Simulation summary

cubic AlN (100) slab model (rock salt, Fm-3m, 8 cation layers, no substrate), 2×2 supercell, 3 H$_2$O adsorbed on each surface per 32 Å² cell
functional: r2SCAN+rVV10
remark: not checked against measurements
energy of the crystal that it was cut from relative to the bulk wurtzite (P63mc) phase: 289.1 meV per cation